ωB97M-V/SMD//B3LYP-D4 with 12 explicit outer waters gives the aqueous half-reaction [MoO2F3(OH)]²⁻ + e⁻ ⇌ [MoO2F3(OH)]³⁻ (remark: the method's mean absolute error on like measurements is 0.19 V) a standard-state reduction potential referenced to SHE of -0.47 V.
r²SCAN + a Boltzmann size-effect model predicts that V$_{3}$B$_{4}$ (#71) (Fuchs–Sondheimer p = 0, no grain-boundary scattering, averaged over orientations) (remark: not checked against measurements; its bulk resistivity comes from a calculation that missed its lab check) has an electrical resistivity as a 5 nm thin film at 295 K of 19.0 μΩ cm, an electrical resistivity as a 10 nm thin film at 295 K of 14.6 μΩ cm, an electrical resistivity as a 20 nm thin film at 295 K of 12.3 μΩ cm and an electrical resistivity as a 50 nm thin film at 295 K of 10.9 μΩ cm.
scalar-relativistic PBE0 predicts that the isolated neutral B–La diatomic system (spin-polarized (unrestricted), lowest state found) (remark: unlike r2SCAN's) has a difference between the numbers of majority- and minority-spin electrons at 0.15 Å of 0.00.
r2SCAN gives an O atom (bonded to 3 In and 1 Ga; 3.92 Å from the defect) at an O vacancy holding one H (charge +1; as H on metal; the missing O was bonded to 2 Ga and 1 Zn; nearest metals Ga at 1.8 Å, Zn at 2.0 Å, Ga at 2.8 Å, In at 2.9 Å and In at 3.4 Å) in amorphous InGaZnO$_{4}$ (remark: not checked against measurements; a learned potential made the glass; includes a lasting rearrangement of the glass; without the cell's charged background, about 0.2 eV higher per unit of positive charge; with the core hole its sign may differ) an O 1s binding energy shift without final-state effects, relative to the O average in the defect-free film of -0.08 eV and an initial-state O 1s core-level shift (CLS) from the same atom's binding energy in the pristine structure of -0.01 eV.
r²SCAN+rVV10 gives the reaction Hf(NMe2)4 → Hf(NMe2)3* + NMe2* (Hf(NMe2)4 = tetrakis(dimethylamido)hafnium) at a full inhibitor layer of pivalic acid (bound by tBuCOOH → C5H9O2* + ½ H2; 3.4 per nm²) on bare Cu(111) (1.48 nm² cell) (remark: not checked against measurements; a higher saddle may lie on the way; an unconfirmed saddle; the inhibitors move aside, over an unknown barrier) an E$_{TS}$ − E(separated reactants) of 1.74 eV and a barrier height measured from the adsorbed state of 2.36 eV.
r²SCAN+rVV10//rev-vdW-DF2 predicts that Al(CH$_{3}$)Cl adsorbed on the Ni(111) surface (remark: the same calculation in rev-vdW-DF2 missed its lab check; some starts fell apart, so it may be short-lived) has a formation energy relative to Al(s), CH$_{4}$(g), HCl(g) and H$_{2}$(g) of -2.20 eV.
DD-r²SCAN predicts that a Li-for-Be substitution in wurtzite beryllia (#186) (global-minimum configuration found for each charge state) (remark: not checked against measurements) has a lowest of the three principal elastic dipole components, charge +1, Fermi level pinned to the VBM (positive = lattice dilation) of 7.9 eV, an elastic dipole tensor, middle principal component, q = +1, E$_{F}$ at VBM, positive if the defect expands the lattice of 11.6 eV and a P$_{max}$(q = +1, E$_{F}$ = E$_{VBM}$), largest eigenvalue of the elastic dipole tensor (positive = expansion) of 12.3 eV.
r²SCAN+rVV10 gives a lone Sn ad-atom on Co(0001) (remark: this method missed its lab check on metal adatoms) an E$_{ad}$, free-atom reference (negative for exothermic adsorption) of -4.234 eV.
r²SCAN+rVV10 gives a substrate-free Hf$_{0.5}$Zr$_{0.5}$O$_{2}$ film 6 cation layers thick, cut parallel to the (001) plane of the tetragonal P42/nmc crystal (Miller indices referred to a 3.6 × 3.6 × 5.2 Å cell, alternating Hf and Zr planes, 2 HCl adsorbed per 26 Å² cell on each surface) (remark: not checked against measurements; sensitive to the arrangement of H; the k-mesh can miss a band edge) an energy from the valence band maximum to the vacuum level (average of both surfaces) of 8.11 eV, an electron affinity E$_{vac}$ − E$_{C}$ (avg. of both sides) of 4.30 eV and a calculated energy band gap (counting any surface states) of 3.81 eV.
optB88-vdW//rev-vdW-DF2 gives the reaction SiCH3* + H* → CH4* + Si* on Si-terminated NbSi2(10-12) (remark: not checked against measurements) an energy change of the surface reaction, each species adsorbed on its own of 0.49 eV.
optB88-vdW on rev-vdW-DF2 geometries gives an ordered monolayer of the amine C18H39N (R-NH2 → RNH2*, R = octadecyl) on unfunctionalized TiN(100) (3.74 × 10¹⁴ molecules/cm², 1 per cell) (remark: not checked against measurements; noisy by about 0.05 eV) a work function Φ of the uncoated substrate of 3.21 eV.
LDA gives AlN with 16.7% cation-site B doping in the layered-hexagonal (h-BN-type) phase, layers held planar (pinned to the wurtzite polymorph's (0001) surface mesh, biaxial in-plane strain of +1%, cation disorder from a single Al$_{40}$B$_{8}$N$_{48}$ SQS) (remark: not checked against measurements) a lattice parameter a of 3.032 Å and a c lattice parameter of 4.605 Å.